Computed values

AlTi<sub>3</sub>N<sub>4</sub> (P3m1, no. 156) by DFT (PBE) -> N(E) within ~0.2 eV of E<sub>F</sub> 0.610 states/eV per atom
MoSi<sub>3</sub>C<sub>4</sub> (P3m1, no. 156), (11-20)-oriented surface, d<sub>slab</sub> = 4.6 Å by DFT (PBEsol) -> N(E) within ~0.2 eV of E<sub>F</sub> 0.289 states/eV per atom
AgCu2Sn (Cmcm), (001) surface, 6.6 Å film by DFT (LDA) (remark: doubtful) -> N(E) within ~0.2 eV of E<sub>F</sub> 0.373 states/eV per atom
SnVSe<sub>4</sub> (P2/m, no. 10), atomically thin sheet, 1-layer by PBE+D3(BJ) -> N(E) within ~0.2 eV of E<sub>F</sub> 0.495 states/eV per atom, spin polarisation of the electronic states near the Fermi level 65.59 %
Ag<sub>3</sub>Zn (P6<sub>3</sub>/mmc, no. 194) by PBEsol+D3(BJ) -> N(E) within ~0.2 eV of E<sub>F</sub> 0.264 states/eV per atom
Ag, (0001) film, about 7 Å thick by DFT (PBE) -> N(E) within ~0.2 eV of E<sub>F</sub> 0.302 states/eV per atom
Ti<sub>2</sub>Ni (Fm-3m, no. 225), (111)-oriented surface, d<sub>slab</sub> = 16.9 Å by DFT (PBEsol) -> N(E) within ~0.2 eV of E<sub>F</sub> 1.780 states/eV per atom
LaCuSbO (P4/nmm), (100) surface, 4.1 Å film by DFT (PBE) -> N(E) within ~0.2 eV of E<sub>F</sub> 0.781 states/eV per atom
GaTi<sub>2</sub>Si (Pmc2<sub>1</sub>, no. 26), (010)-oriented surface, d<sub>slab</sub> = 5.1 Å by DFT (PBE) -> N(E) within ~0.2 eV of E<sub>F</sub> 1.153 states/eV per atom
L10 FeNi, (110)-oriented surface, d<sub>slab</sub> = 7.0 Å by DFT (PBEsol) -> N(E) within ~0.2 eV of E<sub>F</sub> 1.081 states/eV per atom, spin polarisation of the electronic states near the Fermi level -65.74 %, highest spin magnetic moment among all atomic sites 2.919 μ_B
TiNbCN (P3m1) by vdW-DF-cx -> N(E) within ~0.2 eV of E<sub>F</sub> 0.717 states/eV per atom, avg. Fermi velocity v<sub>F</sub> 2.495 10⁵ m/s
ZnPt (P213), (001) surface, 4.9 Å film by DFT (PBE) -> N(E) within ~0.2 eV of E<sub>F</sub> 0.419 states/eV per atom